First-principles data

boron arsenide (110) covered by tungsten was studied in r2SCAN with HSE06 band edges (remark: this method failed a lab check: a barrier's change between two contacts on one III–V crystal; this method failed a lab check: a barrier's change between two nitrides or other such compounds on Si or Ge), where its barrier height ΦBn equals 1.33 eV and its barrier height ΦBp equals 0.434 eV.

Within r2SCAN+rVV10 with HSE06 band edges, rhombohedral lithium tantalate (11-20) with a cubic LuPd(100) overlayer (remark: this method failed a lab check: a barrier's change between two metals on one substrate) is found to have a barrier height ΦBn of 0.538 eV and a barrier height ΦBp of 4.71 eV.

cubic strontium sulfide (100) with a tetragonal CoPt(001) overlayer was studied in r2SCAN+rVV10 with HSE06 band edges (remark: this method failed a lab check: a barrier's change between two metals on one substrate), where its barrier height ΦBn equals 1.40 eV and its barrier height ΦBp equals 2.01 eV.

Within r2SCAN with HSE06 band edges, germanium(100) covered by Fe3Ge is found to have a barrier height ΦBn of 0.546 eV and a barrier height ΦBp of 0.107 eV.

Within r2SCAN+rVV10 with HSE06 band edges, P42/mnm RuO2(100) on Fm-3m CaF2(110) (remark: this method failed a lab check: a barrier's change between two metals on one substrate) is found to have a barrier height ΦBn of 4.54 eV and a barrier height ΦBp of 4.95 eV.

Within r2SCAN+rVV10 with HSE06 band edges, hexagonal aluminum nitride (11-20) with a L12 ScRh3(111) overlayer (remark: this method failed a lab check: a barrier's change between two metals on one substrate) is found to have a barrier height ΦBn of 3.05 eV and a barrier height ΦBp of 2.60 eV.

P42/mnm CrO2(110) on P42/mnm TiO2(110), fit 2 was studied in r2SCAN+rVV10 with HSE06 band edges (remark: this method failed a lab check: a barrier's change between two metals on one substrate), where its barrier height ΦBn equals 2.23 eV and its barrier height ΦBp equals 1.14 eV.

I4/mmm In(101) on Imma Zn2SnO4(010) [spinel (110)] was studied in r2SCAN+rVV10 with HSE06 band edges (remark: this method failed a lab check: a barrier's change between two metals on one substrate), where its barrier height ΦBn equals 0.426 eV and its barrier height ΦBp equals 2.39 eV.

ML tin disulfide in contact with aluminum(111) was studied in r2SCAN+rVV10 with HSE06 band edges (remark: the sheet didn't stay whole; this method failed a lab check: a barrier's change between two contacts, against spectra), where its barrier height ΦBn equals 0.962 eV and its barrier height ΦBp equals 1.50 eV.

monoclinic tantalum oxynitride (100) with a cubic LiZn(111) overlayer was studied in r2SCAN+rVV10 with HSE06 band edges (remark: this method failed a lab check: a barrier's change between two metals on one substrate), where its barrier height ΦBn equals 0.474 eV and its barrier height ΦBp equals 2.60 eV.

Within r2SCAN+rVV10 with HSE06 band edges, P-3m1 Ta2C(01-11) on F-43m ZnS(110) (remark: this method failed a lab check: a barrier's change between two metals on one substrate) is found to have a barrier height ΦBn of 0.953 eV and a barrier height ΦBp of 2.45 eV.

Within r2SCAN+rVV10 with HSE06 band edges, cubic rubidium oxide (100) with a cubic scandium monoselenide (100) overlayer (remark: this method failed a lab check: a barrier's change between two metals on one substrate) is found to have a barrier height ΦBn of 2.10 eV and a barrier height ΦBp of 0.649 eV.

P21/c MoO2(10-1) on F-43m ZnTe(110) was studied in r2SCAN+rVV10 with HSE06 band edges (remark: this method failed a lab check: a barrier's change between two metals on one substrate), where its barrier height ΦBn equals 1.63 eV and its barrier height ΦBp equals 0.401 eV.

cubic barium stannate (110) with a cubic titanium carbide (100) overlayer, lattice match 3 was studied in r2SCAN+rVV10 with HSE06 band edges (remark: this method failed a lab check: a barrier's change between two metals on one substrate), where its barrier height ΦBn equals -0.490 eV and its barrier height ΦBp equals 3.07 eV.

SiGe(100) covered by hafnium was studied in r2SCAN with HSE06 band edges, where its barrier height ΦBn equals 0.254 eV and its barrier height ΦBp equals 0.781 eV.

Within r2SCAN+rVV10 with HSE06 band edges, Pm-3m ScAl3(111) on Fm-3m BaF2(111) (remark: this method failed a lab check: a barrier's change between two metals on one substrate) is found to have a barrier height ΦBn of 2.26 eV and a barrier height ΦBp of 6.57 eV.

monolayer PtSe2 on Pb(111) was studied in r2SCAN+rVV10 with HSE06 band edges (remark: this method failed a lab check: a barrier's change between two contacts, against spectra), where its barrier height ΦBn equals 0.648 eV and its barrier height ΦBp equals 1.09 eV.

cubic sodium bromide (110) with a rhombohedral PtTe(0001) overlayer was studied in r2SCAN+rVV10 with HSE06 band edges (remark: this method failed a lab check: a barrier's change between two metals on one substrate), where its barrier height ΦBn equals 3.11 eV and its barrier height ΦBp equals 2.23 eV.

Within r2SCAN+rVV10 with HSE06 band edges, ML molybdenum diselenide in contact with gallium(010) (remark: this method failed a lab check: a barrier's change between two contacts, against spectra) is found to have a barrier height ΦBn of 0.674 eV and a barrier height ΦBp of 1.13 eV.

Within r2SCAN+rVV10 with HSE06 band edges, zinc-blende aluminum antimonide (111)A with a cubic LaNi2(111) overlayer, lattice match 3 (remark: this method failed a lab check: a barrier's change between two metals on one substrate) is found to have a barrier height ΦBn of 0.715 eV and a barrier height ΦBp of 0.839 eV.

cubic sodium chloride (100) with a bcc sodium(100) overlayer was studied in r2SCAN+rVV10 with HSE06 band edges (remark: this method failed a lab check: a barrier's change between two metals on one substrate), where its barrier height ΦBn equals 1.26 eV and its barrier height ΦBp equals 5.42 eV.

Within r2SCAN+rVV10 with HSE06 band edges, cubic barium fluoride (111) with a rhombohedral Bi3Se4(0001) overlayer (remark: this method failed a lab check: a barrier's change between two metals on one substrate) is found to have a barrier height ΦBn of 4.23 eV and a barrier height ΦBp of 4.60 eV.

cubic barium zirconate (100) with a fcc platinum(100) overlayer, lattice match 2 was studied in r2SCAN+rVV10 with HSE06 band edges (remark: this method failed a lab check: a barrier's change between two metals on one substrate), where its barrier height ΦBn equals 2.17 eV and its barrier height ΦBp equals 2.51 eV.

Within r2SCAN with HSE06 band edges, Zr on InAs(001) (remark: this method failed a lab check: a barrier's change between two contacts on one III–V crystal; this method failed a lab check: a barrier's change between two nitrides or other such compounds on Si or Ge) is found to have a barrier height ΦBn of -0.428 eV and a barrier height ΦBp of 0.678 eV.